DFT results

According to r2SCAN, a (0001) slab of LaAgF₄ in P-6, hexagonal has a surface energy of 0.60 J/m^2.
According to r2SCAN, a (001) slab of CrIr₂Zn in P4/mmm, tetragonal has an electron work function of 4.19 eV.
According to RPBE, the (010) surface of TiMoB2 in Amm2 has a DFT-RPBE CO adsorption energy of -2.69 eV.
According to derived from the study of a defect (r2SCAN, against HSE06's band edges), and from the study of self-trapping (r2SCAN, with the carrier's self-interaction removed), alpha-Cs₂MoO₄ in Pnma, orthorhombic has an energy change on substituting a proton for a hole of -1.57 eV.
According to r2SCAN, a (111) slab of Sr₃P₄ in Fdd2, orthorhombic has a surface energy of 0.63 J/m^2.
At the r2SCAN level, NiAs-type IrSb shows a degree of elongation of the equilibrium particle shape of 1.35, an equilibrium crystal shape (ECS) flatness of 1, a Wulff area fraction of the main facet family of 34 %, a Wulff-averaged surface energy of 1.09 J/m^2, a nanoparticle formation energy (size 5 nm) of -0.062 eV atom⁻¹ and a Wulff shape sphericity Ψ of 0.94.
At the r2SCAN, against HSE06's band edges level, interstitial K in Sr2La2O5 in Cmce shows a position of the defect's donor level below E_CBM of 0.29 eV and a depth of the defect's deepest level from the nearer band edge of 0.29 eV.
According to r2SCAN, half-Heusler ScAuSn in F-43m has a ρ of 8.87 g cm⁻³, a ΔE vs. competing phases of -165 meV atom⁻¹ and a cohesive energy of the solid of 4.39 eV atom⁻¹.